ordered Ga0.25Al0.75P in P-43m, C on the P site (C_P), alloy with an ordered atomic arrangement by r2SCAN → Bader charge of the C atom in charge state -1 -2.56 e